Formula; Space group; Case; experiment; Method; Formation enthalpy [eV atom⁻¹]
TaLiOF4; C2; -; -; DFT (r2SCAN); -3.4
CuCsSeO3; P21/m; -; -; DFT (r2SCAN); -1.1
VMnCs2Br6; Fm-3m; -; -; hybrid DFT (HSE06); -1.6
In2HgS4; Fd-3m; -; -; DFT (r2SCAN); -0.6
MgCu2Al; P63/mmc; -; -; DFT (r2SCAN); -0.2
BaPdAs2; Cmcm; -; -; r2SCAN+rVV10; -0.9
Ga2ZnZr; P4/mmm; -; -; DFT (PBEsol); -0.5
ReHf; Pm-3m; -; -; DFT (PBEsol); -0.3
Li2IrAl; Fm-3m; -; -; DFT (PBE); -0.2
LiBe3AlS5; P1; -; -; DFT (r2SCAN); -1.3
MoNi2Li2O5; P-1; -; -; r2SCAN+U; -1.8
Fe2ZrSi2; I4/mmm; nonmagnetic calculation; -; DFT (r2SCAN); -0.5
Cd7Au6F2; Immm; -; -; r2SCAN+rVV10; -0.6
GeF2; P212121; -; formation enthalpy -157.3 kcal/mol (single crystal, 298 K, fluorine bomb calorimetry); DFT (r2SCAN); -2.2
Tl2TeCl6; Fm-3m; -; -; r2SCAN+rVV10; -1.0
GeIBr; P3m1; -; -; r2SCAN+rVV10; -0.4
PtFeLa2O6; C2/m; -; -; DFT (r2SCAN); -2.4
LiCs6O2; Cmmm; -; -; DFT (r2SCAN); -0.8
In5Sb; C2/m; -; -; r2SCAN+rVV10; 0.0
BaGaGeH; P3m1; -; -; r2SCAN+rVV10; -0.6
AuYbSi; Imm2; -; -; DFT (r2SCAN); -0.8
Ti3C2; Immm; -; -; DFT (r2SCAN); -0.9
WKO2N; P4mm; -; -; r2SCAN+rVV10; -1.8
TlMo2S4; P-3m1; -; -; DFT (r2SCAN); -0.8
PtAsS; P213; -; -; DFT (PBEsol); -0.4
CsSb2F7; P2; nonmagnetic calculation; -; DFT (r2SCAN); -2.6
Pb2InBr5; I4/mcm; -; -; HSE06+D3; -0.9
CuSeCl7; P1; -; -; r2SCAN+rVV10; -0.5
ScLiS2; R-3m; -; -; r2SCAN+rVV10; -2.0
In3TlI4; Pmm2; -; -; r2SCAN+rVV10; -0.6
TiCaF6; R-3; -; -; DFT (r2SCAN); -3.9
RuReW5Ta3; P4mm; -; -; DFT (PBE); -0.2